Compound & System & Theory & Remark & Length of the new Si-N bond in the product [Å] & Length of the new H-N bond in the product [Å] \\
\hline
a-Si3N4 surface bearing 4.3 NH2 groups and 4.3 NH groups per nm² & reaction N-H* + SiH3(NiPr2) → N-SiH2(NiPr2)* + H2 (SiH3(NiPr2) = (diisopropylamino)silane), in-plane cell area 1.16 nm² & r2SCAN+rVV10 & its edge-sharing tetrahedra may be unusually reactive; one patch of a glass that a learned potential made; the slab has a lower form & 1.71 & 1.01 \\